DFT results

H-terminated Si(100)-(2×1) (one H per dimer atom), etch step (*Si)2(*SiH)SiH + HCl(g) → (*Si)2SiHCl + *SiH2 (HCl breaking the Si-Si dimer bond; biaxially strained by -2%), cell area 1.14 nm²
functional: r2SCAN+rVV10
remark: not checked against measurements
binding energy of the reactant to the surface (negative if bound): -0.15 eV
energy of reaction (infinitely separated reactants to product): -0.89 eV

missing oxygen atom in amorphous In-Zn oxide with an In-to-Zn atomic ratio of 2:1, model 4 (168 atoms/cell)
functional: HSE06 + transition-state theory with r2SCAN prefactors
remark: a learned potential made the glass; not checked against measurements
log10 D (cm²/s) at 100 °C, q = +2: -16.6
log10 D (cm²/s) at 200 °C, q = +2: -13.3
log10 D (cm²/s) at 300 °C, q = +2: -11.2
log10 D (cm²/s) at 400 °C, q = +2: -9.7

amorphous InGaZnO4 with 6.9 OH per nm², surface Zn atom (bonded to 4 O; 2.6 Å below the adsorbate-free surface's top heavy atom) beside intact adsorbed ZrCl4, coverage 0.86 per nm²
functional: PBEsol ΔSCF on r2SCAN+rVV10 geometries
remark: its lab check passed, but had no case like this; one small patch, and a learned potential made the glass; the surface is metastable, as it has a lower form; a bond of the surface opens
binding energy offset of the zinc 2p3/2 photoemission peak from the substrate's own peak: -0.11 eV

amorphous SiO$_{2}$ with a methylated surface, used as a model of SiOCH, having 2.8 Si-CH$_{3}$ and 1.4 OH per square nanometer, bis(ethylcyclopentadienyl)ruthenium adsorbed on a full inhibitor layer of 1,3-dimethylimidazol-2-ylidene (bound by IMe + H* → C5H9N2*; 0.7 per nm²), 1.45 nm² periodic slab, gas held at 10 Pa
functional: transition-state theory on rev-vdW-DF2//r2SCAN+rVV10
remark: not checked against measurements; one patch of a glass that a learned potential made; the slab may have a lower form; with estimated vibrations
common logarithm of the fraction of sites occupied by the intact molecule at equilibrium at 250 °C, disregarding reactions: -7.1

monoclinic Ga$_{2}$O$_{3}$, N substitutional on O paired with interstitial H, charge +1, spin 1/2, on the O site with 3 Ga at a mean 1.87 Å, about C1 symmetry, nucleus: Ga with 4 O at 1.81 to 1.88 Å, 3.4 Å from the atom with the most spin
functional: DD-PBE0 on HSE06 geometries
remark: this charge is never the stable one; the isotropic part lacks core polarization
Fermi contact term for ⁶⁹Ga: -6.44 MHz
⁶⁹Ga anisotropic hyperfine parameter b (A∥ = a + 2b): 0.38 MHz

the reaction Ru(dmbd)* → Ru(CH3C(CH)C(CH2)CH3)* + H* on Ru(0001), dmbd: 2,3-dimethylbutadiene
functional: optB88-vdW//rev-vdW-DF2
remark: this method puts whole depositions too far uphill
reaction energy E$_{rxn}$, non-interacting separate adsorbates: -0.03 eV

o-HfO$_{2}$ (space group No. 29), oxygen divacancy, global-minimum configuration found for each charge state
functional: HSE06 hybrid DFT
remark: its two charges lie on unlike sites or axes; not checked against measurements
thermodynamic transition level ε(0/-2) relative to the valence band maximum at a hydrostatic volumetric strain of -1.5%: 5.217 eV
thermodynamic transition level ε(0/-2) relative to the valence band maximum at a hydrostatic volumetric strain of +1.5%: 5.143 eV
(0/-2) charge transition level above the VBM at -2% biaxial strain in the (001) plane: 5.105 eV
(0/-2) charge transition level above the VBM at +2% biaxial strain in the (001) plane: 5.211 eV
CTL (0/-2) referenced to the valence band edge at -1% strain, uniaxial loading along [100]: 5.131 eV
CTL (0/-2) referenced to the valence band edge at +1% strain, uniaxial loading along [100]: 5.217 eV

Pd2Al3 (space group P-3m1), randomly placed Pd vacancies, 6.0 per 100 lattice sites, or 15% of the Pd sites, atoms at rest, averaged over directions
functional: r2SCAN + Kubo-Greenwood on PBEsol geometries
remark: not checked against measurements; over 15% unsure, as the sampled cells differ
residual electrical resistivity: 27.9 uOhm cm
residual electrical resistivity normalized by defect concentration: 4.6 μΩ cm per % of sites

a vacancy of O at the 180° domain wall on (010) in polar orthorhombic (Pca21) ZrO2, with the tetragonal pattern reversed and the polar layers in register, which is locally Pbca, charge +2, defect at (0.25, 0.25, 0.25) of the non-polar parent's cell, 4-fold O site, one defect per 54 Å² of wall
functional: HSE06 on r2SCAN+rVV10 geometries
remark: not checked against measurements; uncorrected for its images' field, which can attract the wall
domain-wall binding energy of the defect (positive = bound): 0.001 eV
absolute energy difference between the two domains: 0.002 eV

β-Si3N4(0001) with 6.0 NH2 and 6.0 NH per nm², etch step (*N)2(*NH)SiBr + HF(g) → (*N)2SiBrF···*NH2 (HF adding across the Si-N back bond (to *NH)), 1.50 nm² cell
functional: r2SCAN+rVV10
remark: charges from the smooth valence density
net atomic charge of the reacting Si in the TS from Bader analysis: 2.97 e
net atomic charge of the reacting N in the TS from Bader analysis: -1.92 e
net atomic charge of the reacting F in the TS from Bader analysis: -0.82 e
net atomic charge of the reacting H in the TS from Bader analysis: 0.57 e

gaseous ZnEtI, name: ethyliodozinc
functional: binary-encounter-Bethe (BEB) theory on Hartree-Fock orbitals with an ωB97M-V threshold
remark: not checked against measurements
total electron-impact ionization cross section at 10 eV: 0.253 Å²
total electron-impact ionization cross section at 12 eV: 1.44 Å²
total electron-impact ionization cross section at 15 eV: 3.50 Å²
total electron-impact ionization cross section at 20 eV: 6.69 Å²
total electron-impact ionization cross section at 30 eV: 10.6 Å²
total electron-impact ionization cross section at 50 eV: 13.3 Å²

rutile GeO2 (space group P42/mnm), N on O's site, charge +2, spin 1/2, about C1 symmetry
functional: r2SCAN on HSE06 geometries
remark: this charge is never the stable one
sum of Ge atomic spin populations: 0.00 electrons
sum of N atomic spin populations: 0.76 electrons
sum of O atomic spin populations: 0.23 electrons

Al(CH$_{3}$)$_{2}$ClF(ads) → Al(CH$_{3}$)ClF(ads) + CH$_{3}$(ads) on Al$_{3}$Ti(110) with Al termination
functional: r2SCAN+rVV10//rev-vdW-DF2
remark: the same calculation in rev-vdW-DF2 missed its lab check
activation energy from the adsorbed reactant: 0.89 eV

pristine (010) facet of Pnma NiSi (smallest lattice constant b), surface Si atom (bonded to 4 Ni and Si, and to N of the adsorbate; level with the adsorbate-free surface's top heavy atom) beside intact adsorbed Co(CO)3(NO), areal coverage of 0.89 per square nanometer
functional: r2SCAN ΔSCF on r2SCAN+rVV10 geometries
remark: its lab check passed, but had no case like this; the thin slab distorts; the surface is metastable, as it has a lower form; partly dissociated, with a bond stretched by over 18%; a bond of the surface opens
silicon 2p3/2 electron binding energy below the Fermi level after calibration against a single experimental peak: 99.53 eV
binding energy offset of the silicon 2p3/2 photoemission peak from the substrate's own peak: -0.04 eV
initial-state contribution to the Si 2p3/2 core-level shift relative to the substrate peak: -0.14 eV
Si 2p3/2 XPS shift due to final-state effects, measured from the substrate's own peak: 0.10 eV

TiN (space group No. 225), freestanding 1.1-nm-thick (111)-oriented thin film, 9 atomic layers, symmetric Ti termination
functional: RPBE on rescaled r2SCAN geometries
electronic density of states at the Fermi energy, N(E$_{F}$): 0.752 states/(eV atom)

ZrN (space group No. 225)
functional: PBEsol on rescaled r2SCAN geometries
bulk density of states at the Fermi energy: 0.324 states/(eV atom)